{"compound": "otherwise H-covered 4H-SiC(000-1)", "system": "reaction N2(g) → N2* (addition to dangling bonds; one N atom bonds to each site) at two neighbouring top atoms (bare C and bare C), 0.98 nm² cell", "method": "HSE06-D3(BJ)//r2SCAN+rVV10", "remark": "r2SCAN+rVV10 missed its lab check on barriers; a spin crossing wasn't calculated; its electronic state is in doubt", "Ea from the adsorbed state [eV]": 0.72, "saddle-point energy relative to the separated reactants [eV]": 0.57, "activation energy of the reverse reaction starting from an intermediate [eV]": 0.75, "overall energy barrier (largest rise from any state to a later one) [eV]": 0.72}
{"compound": "Ge(100)-(2×1), with one H on each dimer atom", "system": "etch step (*Ge)2(*GeH)GeH + H2O(g) → (*Ge)2GeH(OH) + *GeH2 (H2O breaking the Ge-Ge dimer bond), 1.28 nm² cell", "method": "RPBE//r2SCAN+rVV10", "remark": "r2SCAN+rVV10 missed its lab check on barriers", "Ea (from the adsorbed state) [eV]": 1.25, "relative TS energy (separated reactants = 0) [eV]": 1.34, "ΔE‡_rev [eV]": 0.88, "overall energy barrier (largest rise from any state to a later one) [eV]": 1.34}
{"compound": "β-Si3N4(0001) with 6.0 NH2 and 6.0 NH per nm²", "system": "reaction N-H* + W(NtBu)2(NMe2)2 → N-W(NtBu)2(NMe2)* + HNMe2 (first ligand exchange), 1.50 nm² cell", "method": "r2SCAN+rVV10", "remark": "this method missed its lab check on barriers", "Ea from the adsorbed state [eV]": 0.90, "saddle-point energy relative to the separated reactants [eV]": 0.07, "Eb,rev referenced to the adsorbed products [eV]": 0.69, "effective energy barrier including the desorption step (largest climb from any state to any later state) [eV]": 0.90}
{"compound": "clean Ru(0001)", "system": "reaction EtSH → SEt* + H* (dissociative adsorption), lateral cell area of 1.01 nm²", "method": "r2SCAN+rVV10", "remark": "this method missed its lab check on barriers; no saddle was found; the barrier from the intact adsorbed state is unknown", "reaction barrier referenced to the starting point of the path [eV]": 0.00}
{"compound": "H-covered Si(001)-2×1 with rebonded SB steps", "system": "reaction SnH4(g) + H* → SnH3* + H2(g) (exchange with a surface group; the two bonds swap partners) at a surface Si atom that is rebonded to a step, 4.73 nm² cell", "method": "HSE06-D3(BJ)//r2SCAN+rVV10", "remark": "not checked against measurements; a lower path may exist", "Ea from the adsorbed state [eV]": 2.21, "saddle-point energy relative to the separated reactants [eV]": 1.84, "Eb,rev referenced to the adsorbed products [eV]": 2.48, "effective energy barrier including the desorption step (largest climb from any state to any later state) [eV]": 2.21}
{"compound": "2×1-reconstructed Si₀.₅Ge₀.₅(100) surface, one Cl per dimer atom", "system": "etch step (*Si)SiCl3 + HCl(g) → *SiH + SiCl4(g) (HCl breaking the last Si-Si back bond; once the site has reacted with 2 Cl2), A = 1.22 nm² per surface cell", "method": "HSE06-D3(BJ)//r2SCAN+rVV10 with a ωB97M-V cluster correction", "remark": "r2SCAN+rVV10 missed its lab check on barriers; a barrierless path may exist; a higher saddle may lie on the way; includes the strain of a crowded layer; one random arrangement of the alloy; other bonds change too; the saddle covers only a later part of the step", "activation energy referenced to the starting configuration of the path [eV]": 1.13, "transition-state energy vs. reactants at infinite separation [eV]": 0.04}
{"compound": "methylated amorphous SiO₂ with 2.8 × 10¹⁴ Si-CH₃/cm² and 1.4 × 10¹⁴ OH/cm² (SiOCH model)", "system": "reaction O-H* + SiMe3(NHSiMe3) → O-SiMe3* + SiMe3(NH2) (SiMe3(NHSiMe3) = hexamethyldisilazane), slab cell with a surface area of 1.45 nm²", "method": "rev-vdW-DF2//r2SCAN+rVV10", "remark": "r2SCAN+rVV10 missed its lab check on barriers; one patch of a glass that a learned potential made; the slab may have a lower form", "activation barrier relative to the adsorbed state [eV]": 0.75, "ETS − E(separated reactants) [eV]": -0.20}
{"compound": "clean GaAs(001) with the c(4×4)β reconstruction", "system": "reaction Zn(CH3)2(g) → ZnCH3* + CH3* (dissociative adsorption) at the two atoms of one dimer (bare As and bare As), middle dimer in its block, cell area 1.28 nm²", "method": "r2SCAN+rVV10", "remark": "this method missed its lab check on barriers; other bonds change too", "Ea from the adsorbed state [eV]": 1.22, "saddle-point energy relative to the separated reactants [eV]": 0.72, "backward reaction barrier [eV]": 1.86, "overall energy barrier (largest rise from any state to a later one) [eV]": 1.22}
{"compound": "W(110) surface covered by half a monolayer of oxygen on triply coordinated sites in a (2×1) pattern", "system": "reaction H2 → H* + H* (with one H going to the surface's O), slab cell with a surface area of 1.13 nm²", "method": "optB88-vdW//r2SCAN+rVV10", "remark": "r2SCAN+rVV10 missed its lab check on barriers; a lower path may exist", "activation barrier relative to the adsorbed state [eV]": 1.09, "ETS − E(separated reactants) [eV]": 1.01}
{"compound": "amorphous Al₂O₃ film surface with an areal OH density of 7.2/nm²", "system": "reaction EtSH → SEt* + H* (by S-H scission; EtSH = ethanethiol), slab cell with a surface area of 1.11 nm²", "method": "optB88-vdW//r2SCAN+rVV10", "remark": "r2SCAN+rVV10 missed its lab check on barriers; one patch of a glass that a learned potential made; the slab has a lower form", "activation barrier relative to the adsorbed state [eV]": 0.69, "ETS − E(separated reactants) [eV]": -0.21}
{"compound": "β-ZrF₄(100) + 1 ZrF₄ unit", "system": "ligand transfer F* + Hacac → acac* + HF, which hands acac to the added Zr atom (originally bonded to 6 F), A = 1.54 nm² per surface cell", "method": "ωB97M-V//r2SCAN+rVV10", "remark": "r2SCAN+rVV10 missed its lab check on barriers; a higher saddle may lie on the way; a lower path may exist; a surface atom is also pulled from its site; the barrier may be largely the molecule's release from another site; the saddle may be that of another motion", "Ea from the adsorbed state [eV]": 0.61, "transition-state energy vs. reactants at infinite separation [eV]": -1.08, "reverse barrier height referenced to the adsorbed products [eV]": 0.31, "overall activation barrier including product desorption (maximum energy increase from any state to a subsequent one) [eV]": 1.03}
{"compound": "O-covered TiN(111) (1 ML O in the sites the next N layer would occupy), 1/3 of the O carrying H", "system": "reaction O-H* + RuO4 → O* and (RuO4·H)*, slab cell with a surface area of 0.93 nm²", "method": "RPBE//r2SCAN+rVV10", "remark": "r2SCAN+rVV10 missed its lab check on barriers; includes a rearrangement of the surface", "activation barrier relative to the adsorbed state [eV]": 0.15}
{"compound": "amorphous WO₃ with an OH density of 4.1 nm⁻², as a model of native W oxide", "system": "reaction RuO4 → RuO4 (which only trades O with the surface, and is left with no bond to it), slab cell with a surface area of 1.46 nm²", "method": "r2SCAN+rVV10", "remark": "this method missed its lab check on barriers; one patch of a glass that a learned potential made; the saddle covers only part of the step; the saddle may be that of another motion", "activation barrier relative to the adsorbed state [eV]": 1.18, "ETS − E(separated reactants) [eV]": 0.49}
{"compound": "Zn₂SiO₄ glass", "system": "reaction Si-O + H2O → Si-OH + H-O of one molecule with one Si-O bond, for a representative 1.66 Å bond between the Si under attack (bound to 4 O) and the leaving-group O (bound to 2 Si and 1 Zn, at 120° and 121° to the bond)", "method": "rev-vdW-DF2 on r2SCAN+rVV10 geometries", "remark": "barely checked against measurements; a learned potential made the glass; other bonds change too; probably about 0.2 eV too low, to judge by coupled cluster on molecules; the search is unsure in glasses with a metal; the highest of 2 saddles; includes the molecule's move from another atom, where it may react more easily", "activation energy Ea from the lowest-energy pre-reaction state at the bond [eV]": 1.52}
{"compound": "amorphous TiO2 with 4.1 OH per nm²", "system": "reaction O-H* + Mo(NMe2)4 → O-Mo(NMe2)3* + HNMe2 (Mo(NMe2)4 = tetrakis(dimethylamido)molybdenum), 1.46 nm² cell", "method": "HSE06-D3(BJ)//r2SCAN+rVV10", "remark": "r2SCAN+rVV10 missed its lab check on barriers; a lower path may exist; an electron probably moves on adsorption; one patch of a glass that a learned potential made", "activation barrier relative to the adsorbed state [eV]": 0.95}
{"compound": "OSG network (SiCOH) of composition Si₃₂C₁₆O₄₈H₃₂ whose bridging units are 25% CH₂", "system": "reaction Si-C + NH3 → Si-NH2 + H-C of one molecule with one Si-C bond, at the bond with the lowest-energy activated complex found", "method": "rev-vdW-DF2 on r2SCAN+rVV10 geometries", "remark": "barely checked against measurements; the glass is a bond-switching model; probably about 0.2 eV too low, to judge by coupled cluster on molecules", "activation energy Ea from the lowest-energy pre-reaction state at the bond [eV]": 0.73}